formula & space group & method & remark & result \\
\hline
Zr4Ag & I4/mmm & r2SCAN & - & density ρ 7.15 g cm⁻³; energy relative to competing phases 30 meV per atom; cohesive energy 5.15 eV atom⁻¹; DOS at the Fermi level 0.79 per eV per atom \\
NiAl (110) [Pm-3m] grown on GdNbO4 (010) [C2/c] & - & r²SCAN+rVV10 & this method failed a lab check: work of separation & work of separation per unit area 0.706 J m-2 \\
P21/m HfSe3(101) on F-43m AlAs(100) & - & r²SCAN+rVV10 with HSE06 band edges & - & ΔEv (film relative to the substrate) 0.577 eV; ΔEc (film relative to the substrate) -0.577 eV \\
BeSe (110) [F-43m] covered by TiAl (110) [P4/mmm] & - & r²SCAN+rVV10 with HSE06 band edges & this method failed a lab check: a barrier's change between two metals on one substrate & electron Schottky barrier 1.20 eV; hole Schottky barrier 2.14 eV \\
AlN (11-20) [P63mc] covered by Ag (110) [Fm-3m], coincidence cell 2 & - & r²SCAN+rVV10 with HSE06 band edges & this method failed a lab check: a barrier's change between two metals on one substrate & electron Schottky barrier 2.76 eV; hole Schottky barrier 2.89 eV \\
LaAsTe (101) [Pnma] grown on SiS2 (010) [Ibam] & - & r²SCAN+rVV10 & - & work of separation per unit area 0.250 J m-2; shortest nearest-neighbour distance across the interface 3.16 Å; interfacial dipole shift 0.323 eV \\
Cu2Mg3As3O12 & C2/c, #15 & r²SCAN+rVV10 & - & volume per atom 11.7 A^3/atom \\
Pnma K2SO4(100) on P63/mmc WSe2(0001) & - & r²SCAN+rVV10 & - & work of separation per unit area 0.189 J m-2; shortest nearest-neighbour distance across the interface 3.31 Å; interfacial dipole shift -0.205 eV \\
orthorhombic TiBaO3 & - & TASK & - & computed difference between the minimum direct gap and the fundamental gap with the TASK functional 0.46 eV \\
film of HfGe2 on CdSe (10-10) & - & r²SCAN with HSE06 band edges & this method failed a lab check: a barrier's change between two contacts on one III–V crystal; this method failed a lab check: a barrier's change between two nitrides or other such compounds on Si or Ge & electron Schottky barrier -0.477 eV; hole Schottky barrier 1.89 eV \\
CaCl2 (010) [Pnnm] grown on Si (100) [Fd-3m], coincidence cell 4 & - & r²SCAN+rVV10 & - & work of separation per unit area 0.440 J m-2; shortest nearest-neighbour distance across the interface 2.14 Å; interfacial dipole shift -0.0156 eV \\
Pm-3m AuZn(110) on P63/m PrBr3(10-10) & - & r²SCAN+rVV10 with HSE06 band edges & this method failed a lab check: a barrier's change between two metals on one substrate; 4f levels left out & electron Schottky barrier 1.22 eV; hole Schottky barrier 3.09 eV \\
Pr2O2S (01-11) [P-3m1]/LiCl (100) [Fm-3m] heterostructure & - & r²SCAN+rVV10 with HSE06 band edges & 4f levels left out & ΔEv (film relative to the substrate) 1.64 eV; ΔEc (film relative to the substrate) -2.38 eV \\
ZrSe2 (0001) [P-3m1] grown on Bi2Te2Se (0001) [R-3m] & - & r²SCAN+rVV10 & - & work of separation per unit area 0.251 J m-2; shortest nearest-neighbour distance across the interface 3.59 Å; interfacial dipole shift 0.220 eV \\
amorphous Al0.7Sn0.3O1N0.43 on GaN & - & r²SCAN with hybrid band edges & a learned potential made the glass & ΔEv (barrier for holes from the semiconductor into the insulator) 0.345 eV \\
La3Ir on ZrO2 & - & r2SCAN & a learned potential made the glass; this method failed a lab check: effective work function on HfO₂ & gate electrode EWF 3.58 eV \\
Y2O3 (110) [Ia-3]/YAlO3 (100) [Pnma] heterostructure, coincidence cell 2 & - & r²SCAN+rVV10 with HSE06 band edges & - & ΔEv (film relative to the substrate) 0.584 eV; ΔEc (film relative to the substrate) -1.09 eV \\
fluorite-type CaF2 (111) covered by Bi (0001) & - & r²SCAN+rVV10 & - & equilibrium interface separation deq 3.28 Å \\
Mg (0001) [P63/mmc] grown on IrO2 (110) [P42/mnm], coincidence cell 3 & - & r²SCAN+rVV10 & - & work of separation per unit area 3.42 J m-2; shortest nearest-neighbour distance across the interface 1.88 Å; ΔΦ (film relative to the substrate) -2.23 eV \\
I41/amd MoB(001) on P-3m1 SrZn2As2(0001) & - & r²SCAN+rVV10 & this method failed a lab check: work of separation & work of separation per unit area 1.43 J m-2 \\
Mg (0001) [P63/mmc] grown on MoO2 (010) [P21/c] & - & r²SCAN+rVV10 & - & work of separation per unit area 2.07 J m-2; shortest nearest-neighbour distance across the interface 1.95 Å; ΔΦ (film relative to the substrate) -2.22 eV \\
Pd (110) [Fm-3m] grown on MgV2O6 (001) [C2/m] & - & r²SCAN+rVV10 & - & shortest nearest-neighbour distance across the interface 2.04 Å; interfacial dipole shift -0.209 eV \\
1L-BiOCl/1L-PtTeSe & - & r²SCAN+rVV10 with HSE06 band edges & this method failed a lab check: barrier for holes & ΔEv (bottom layer relative to the top layer) 2.50 eV \\
GaN (110) [F-43m] grown on Sr2Nb2O7 (010) [Cmc21] & - & r²SCAN+rVV10 & - & work of separation per unit area 0.804 J m-2; shortest nearest-neighbour distance across the interface 1.98 Å; interfacial dipole shift 0.452 eV \\
MnPt (001) [P4/mmm] grown on InP (110) [F-43m] & - & r²SCAN+rVV10 & - & shortest nearest-neighbour distance across the interface 2.37 Å; interfacial dipole shift 0.689 eV \\
thortveitite-type Y2Si2O7 (111) covered by Bi (0001) & - & r²SCAN+rVV10 with HSE06 band edges & - & electron Schottky barrier 3.03 eV \\
YB4 (001) [P4/mbm] grown on Cu (100) [Fm-3m] & - & r²SCAN+rVV10 & - & work of separation per unit area 3.07 J m-2; shortest nearest-neighbour distance across the interface 2.05 Å; ΔΦ (film relative to the substrate) 0.0416 eV \\
GeTe (100) [Fm-3m]/KHoS2 (10-14) [R-3m] heterostructure & - & r²SCAN+rVV10 with HSE06 band edges & 4f levels left out & ΔEv (film relative to the substrate) 2.24 eV; ΔEc (film relative to the substrate) -0.663 eV \\
Au (111) [Fm-3m] grown on LaAlO3 (110) [Pm-3m] & - & r²SCAN+rVV10 & this method failed a lab check: work of separation & work of separation per unit area 0.837 J m-2 \\
P21/c XeF3(010) on F-43m NbFeSb(110) & - & r²SCAN+rVV10 with HSE06 band edges & - & ΔEv (film relative to the substrate) -1.32 eV; ΔEc (film relative to the substrate) 1.65 eV \\
PtCoO2 (0001) [R-3m] grown on Li3As (0001) [P63/mmc] & - & r²SCAN+rVV10 & this method failed a lab check: work of separation & work of separation per unit area 2.60 J m-2 \\
ZrSiO4 (100) [I41/amd]/MgF2 (110) [P42/mnm] heterostructure & - & r²SCAN+rVV10 with HSE06 band edges & - & ΔEv (film relative to the substrate) 1.51 eV; ΔEc (film relative to the substrate) -1.63 eV \\